Computed values

loss of one H atom from adsorbed NH₃ to the surface, forming NH₂* and H*, on Si-terminated TiSi₂ (C54) (111) by harmonic transition-state theory on RPBE//rev-vdW-DF2 -> decadic logarithm of the forward rate coefficient in s⁻¹ at 200 °C 3.2, decadic logarithm of the forward rate coefficient in s⁻¹ at 300 °C 4.8, decadic logarithm of the forward rate coefficient in s⁻¹ at 400 °C 5.9, log₁₀(k_−1/s⁻¹), reverse step, per site with θ = 1 for each reacting adsorbate, T = 300 °C 2.3, common logarithm of the reaction probability per molecule striking the surface from the gas at 300 °C -9.8